Computed values

We ran LDA on the UCuBi2 (100) surface [P4/nmm] (6.8 Å thick layer) (remark: not the ground state) and found that its surface energy σ is 1.05 J/m².
When the Pd3Te2 (010) surface [Ibam] (10.9 Å thick layer) is calculated with HSE06, the workfunction is 4.78 eV.
When CoSi (P213) is measured, the work function is 4.87 eV (polycrystal). When the cobalt monosilicide (100) surface [Pnma] (5.3 Å thick layer) is calculated with LDA, the workfunction is 5.19 eV.
When a neutral Mo monovacancy (next to 3 Se and 3 Te) in Mo2SSe2Te [P-6m2] (36-site supercell) is calculated with HSE06 (remark: doubtful: the moment doesn't fit the electron count, so bands are partly filled on this k-mesh), the calculated occupied-unoccupied gap is 0.000 eV, the total spin magnetic moment of the cell is 1 μ_B and the largest local spin magnetic moment μ_spin is 0.225 μ_B.
We ran SCAN+rVV10 on Mn substituting for Cu (site 1 of 2) in kesterite Cu2ZnGeS4 [I-4] (1 in 8) (remark: doubtful: the moment doesn't fit the electron count, so bands are partly filled on this k-mesh) and found that its total spin magnetic moment of the cell is 4.371 μ_B and its largest local spin magnetic moment μ_spin is 4.194 μ_B.
When Nb replacing Hf in HfZr2SnSe8 [P-3m1] (1-in-4 replacement) is calculated with HSE06+D3(BJ), the calculated occupied-unoccupied gap is 0.000 eV and the largest local spin magnetic moment μ_spin is 0.718 μ_B.
We ran HSE06 on a free-standing 2D crystal of SnTeS4 and found that its E_vac − E_VBM is 6.40 eV.
We ran r²SCAN+D4 on a neutral Te-on-In antisite defect in Ba2InTe4 [P21/m] (28-site supercell) (remark: doubtful: the cells may differ in a second way, such as a distortion that only some of them made, so their differences needn't come from the stated change) and found that its N(E) within ~0.4 eV of E_F is 0.115 states/eV per atom.